Task: estimate the PBEsol+D3(BJ) result for a sheet of Sb2SeS2 (+3% biaxial strain in its plane).
Answer: conduction band minimum below the vacuum level 4.6 eV

Task: estimate the hybrid DFT (HSE06) result for a sheet of InCl3 (on the lattice of InBr3).
Answer: conduction band minimum below the vacuum level 4.4 eV

Q: What does rSCAN give for a two-dimensional crystal of MoSeTe (remark: doubtful)?
A: The conduction band minimum below the vacuum level is 3.7 eV.

Task: estimate the HSE06@PBE result for a two-dimensional crystal of Hg<sub>6</sub>TeS<sub>3</sub>Se<sub>2</sub> (biaxially strained in plane by +1.6%) (remark: doubtful).
Answer: conduction band minimum below the vacuum level 4.8 eV

Task: estimate the SCAN result for a two-dimensional crystal of C<sub>3</sub>NH<sub>5</sub>Br.
Answer: conduction band minimum below the vacuum level 2.5 eV

Q: What does BLYP give for a two-dimensional crystal of cadmium(II) bromide (+1% in-plane uniaxial strain perpendicular to the shortest lattice vector)?
A: The conduction band minimum below the vacuum level is 4.3 eV.

Q: What does WC give for a sheet of PbI2 (-1% biaxial strain in its plane)?
A: The conduction band minimum below the vacuum level is 3.8 eV.

Task: estimate the DFT (r2SCAN) result for a two-dimensional crystal of indium monosulfide.
Answer: conduction band minimum below the vacuum level 4.4 eV

Q: What does DFT-PBEsol give for a two-dimensional crystal of indium monoselenide (+1.6% uniaxial strain along the shortest lattice vector)?
A: The conduction band minimum below the vacuum level is 4.4 eV.

Q: What does hybrid DFT (HSE06) give for a two-dimensional crystal of magnesium dichloride (biaxially strained in plane by +0.5%)?
A: The conduction band minimum below the vacuum level is 1.8 eV.

Task: estimate the DFT (r2SCAN) result for a two-dimensional crystal of GST124 (+2% uniaxial strain along the shortest lattice vector) (remark: doubtful).
Answer: conduction band minimum below the vacuum level 4.8 eV

Q: What does hybrid DFT (HSE06) give for a sheet of NpSO5 (+2.4% biaxial strain in its plane)?
A: The conduction band minimum below the vacuum level is 5.4 eV.

Q: What does hybrid DFT (HSE06) give for a two-dimensional crystal of americium oxybromide (biaxially strained in plane by +1.5%) (remark: doubtful)?
A: The conduction band minimum below the vacuum level is 4.4 eV.

Task: estimate the HSE03 result for a two-dimensional crystal of cupric chloride (remark: doubtful: this k-mesh is coarse for a metal).
Answer: conduction band minimum below the vacuum level 5.6 eV

Q: What does DFT (r2SCAN) give for a two-dimensional crystal of bismuth telluride chloride (remark: doubtful)?
A: The conduction band minimum below the vacuum level is 4.1 eV.

Task: estimate the DFT (LDA) result for a sheet of Ge2SeTe (+1.5% biaxial strain in its plane) (remark: doubtful).
Answer: conduction band minimum below the vacuum level 3.9 eV

Task: estimate the HSE06@PBE result for a two-dimensional crystal of aluminum monoselenide.
Answer: conduction band minimum below the vacuum level 3.6 eV

Q: What does DFT-PBEsol give for a two-dimensional crystal of WMoO<sub>6</sub> (biaxially strained in plane by -0.8%) (remark: doubtful)?
A: The conduction band minimum below the vacuum level is 7.1 eV.

Task: estimate the DFT-PBEsol result for a two-dimensional crystal of Pt<sub>3</sub>S<sub>2</sub>Te<sub>2</sub>Se<sub>2</sub>.
Answer: conduction band minimum below the vacuum level 4.4 eV

Task: estimate the GAM result for a two-dimensional crystal of W<sub>2</sub>S<sub>3</sub>Te (remark: doubtful).
Answer: conduction band minimum below the vacuum level 4.1 eV

Task: estimate the r²SCAN-L result for a two-dimensional crystal of Ge<sub>2</sub>S<sub>3</sub>Se.
Answer: conduction band minimum below the vacuum level 5.6 eV

Task: estimate the DFT-PBEsol result for a two-dimensional crystal of SnInBiTe<sub>4</sub> (remark: doubtful).
Answer: conduction band minimum below the vacuum level 4.9 eV

Task: estimate the DFT (r2SCAN) result for a two-dimensional crystal of Hf<sub>4</sub>ZrSe<sub>10</sub> (biaxially strained in plane by +3%).
Answer: conduction band minimum below the vacuum level 4.9 eV

Q: What does hybrid DFT (HSE06) give for a sheet of PbFBr (on the lattice of PbFI)?
A: The conduction band minimum below the vacuum level is 3.9 eV.

Q: What does DFT-PBEsol give for a sheet of B2NSb (+2.25% biaxial strain in its plane)?
A: The conduction band minimum below the vacuum level is 4.4 eV.

Task: estimate the AM05 result for a sheet of AgAs2BiSe6 (on the lattice of AgP2BiSe6) (remark: doubtful).
Answer: conduction band minimum below the vacuum level 5.0 eV

Q: What does MS2 give for a sheet of InSbGeTe4 (remark: doubtful)?
A: The conduction band minimum below the vacuum level is 4.4 eV.

Q: What does hybrid DFT (HSE06) give for a two-dimensional crystal of silver monofluoride?
A: The conduction band minimum below the vacuum level is 5.1 eV.

Task: estimate the DFT (r2SCAN) result for a two-dimensional crystal of HfZrTi<sub>2</sub>Se<sub>8</sub> (+0.5% in-plane uniaxial strain perpendicular to the shortest lattice vector).
Answer: conduction band minimum below the vacuum level 5.4 eV

Q: What does DFT (LDA) give for a two-dimensional crystal of GeSb<sub>2</sub>Se<sub>4</sub> (remark: doubtful)?
A: The conduction band minimum below the vacuum level is 5.0 eV.

Task: estimate the DFT-PBEsol result for a two-dimensional crystal of SnMgSSe (biaxially strained in plane by +0.75%) (remark: doubtful).
Answer: conduction band minimum below the vacuum level 4.3 eV

Q: What does DFT (r2SCAN) give for a sheet of Al2SeS?
A: The conduction band minimum below the vacuum level is 3.9 eV.